DFT results

Task: estimate the RPBE on r2SCAN geometries result for substitutional Pd on the Ti site in amorphous TiB₂ (site-averaged) (remark: not checked against measurements; a learned potential made the glass).
Answer: substitution energy (against bulk Pd and bulk Ti) 1.71 eV

Q: What does PBEsol on r2SCAN+rVV10 geometries give for a polar Pca2_1 Hf₀.₅Zr₀.₅O₂(111) slab between the (0001) faces of two ruthenium electrodes shorted together (6 cation planes thick, ordered alloy, hcp Ru strained to fit the film, single domain, polarization counted from cubic fluorite, with Ga in place of all the outermost cations and 1/2 O removed for each outermost cation at its top interface) (remark: not checked against measurements; an interface reacted; such voltages were far off in lab checks, mostly with the wrong sign)?
A: The built-in voltage (top electron barrier minus bottom, at zero displacement field) is 0.42 V.

Q: What does r2SCAN give for interstitial oxygen in amorphous indium gallium zinc oxide (In:Ga:Zn = 1:3:6) (at a site where it rests at charge 0 as a peroxide ion, with O bonded to Ga at 1.94 Å, Ga at 1.97 Å, Zn at 2.35 Å, and O bonded to Zn at 2.06 Å, Zn at 2.32 Å, Zn at 2.49 Å) (remark: a learned potential made the glass; not checked against measurements, and a related check on crystals missed; one site in one model; the holes would rather be in the valence band)?
A: The transition level above valence band (0/-2) is -0.07 eV.

Q: What does transition-state theory on r2SCAN+rVV10 give for the reaction PH2* → PH* + H* (decomposition of an adsorbed fragment; the group's H moves to a surface Si atom that is three or more bonds from its site, and its P atom bonds to a surface Si atom that is bonded to its site) at two neighbouring rebonded atoms at a step's foot (Si-PH2 and Si-H) on otherwise clean Si(001)-(2×1) with rebonded SB step edges (in-plane supercell area 4.73 nm²) (remark: this method missed its lab check on barriers; a bare dimer is flat rather than buckled in some state; a spin crossing wasn't calculated; the steps were kept buckled, though a level form with spins is lower in some methods)?
A: The log10 of the rate constant of crossing the barrier in s⁻¹ (400 °C) is 4.7, the log10 of the rate constant of crossing the barrier in s⁻¹ (600 °C) is 6.6, the log10 of the rate constant of crossing the barrier in s⁻¹ (800 °C) is 7.8 and the log10 of the rate constant of crossing the barrier in s⁻¹ (1000 °C) is 8.6.

Task: estimate the DD-PBE0 result for an O vacancy in amorphous In-Si oxide (In:Si = 5:1) (mean over sites) (remark: a learned potential made the glass; not checked against measurements).
Answer: lowest single-hop barrier (charge +2, the vacancy moves) 0.72 eV

Task: estimate the PBEsol + non-self-consistent spin-orbit coupling on rescaled r2SCAN geometries result for a free-standing 0.83 nm thick (110) film of OsSi (Pm-3m) (4 atomic layers, 300 K, current along [1-10]) (remark: not checked against measurements).
Answer: ballistic conductance per width (Fermi level shifted by -0.2 eV) 5.97 G₀/nm, ballistic conductance per width (Fermi level shifted by -0.1 eV) 6.12 G₀/nm, ballistic conductance per width (Fermi level shifted by +0.1 eV) 5.24 G₀/nm and ballistic conductance per width (Fermi level shifted by +0.2 eV) 4.46 G₀/nm

Task: estimate the r2SCAN result for a Ga atom (bonded to 4 O; 3.84 Å from the defect) at an O vacancy (charge 0; the missing O was bonded to 3 Ga; nearest metals Ga at 1.6 Å, Ga at 1.7 Å, Ga at 2.3 Å, Ga at 2.9 Å and Ga at 3.1 Å) in non-crystalline In-Ga oxide of metal composition In:Ga = 1:2 (remark: such values missed their lab check; a learned potential made the glass).
Answer: quadrupole coupling C_Q of ⁷¹Ga 11.3 MHz and field-gradient asymmetry η 0.70

Q: What does RPBE//rev-vdW-DF2 give for Ru(dmbd)(CO)3 adsorbed on Ru(10-15) precovered with 5.9 CO per nm² (1.69 nm² cell, dmbd: 2,3-dimethylbutadiene) (remark: the same calculation in rev-vdW-DF2 missed its lab check on clean surfaces)?
A: The adsorption energy (negative if bound) is -0.30 eV.